{"formula": "tetragonal SrTiO3", "sg": "I4/mcm", "case": "Os replacing Ti, charge 0, spin 1, about C1 symmetry, nucleus: Os with 6 O at 1.93 to 2.00 Å, part of the defect and with the most spin", "xc": "PBEsol on HSE06 geometries", "remark": "transition-metal guests' couplings missed their lab check; some of the distortion may be the host's own; the orbital term is left out, and may be large; the isotropic part lacks core polarization", "axial part b of the ¹⁸⁹Os hyperfine interaction (A∥ = a_iso + 2b) [MHz]": 31.5}
{"formula": "4H-SiC", "sg": "P6_3mc", "case": "Os replacing Si, 4H polytype, charge +2, spin 1, on the quasi-cubic site of Si, about C3v symmetry, nucleus: Os with 4 C at 1.94 Å, part of the defect and with the most spin", "xc": "PBEsol on HSE06 geometries", "remark": "transition-metal guests' couplings missed their lab check; the orbital term is left out, and may be large; the isotropic part lacks core polarization", "axial part b of the ¹⁸⁹Os hyperfine interaction (A∥ = a_iso + 2b) [MHz]": 4.31}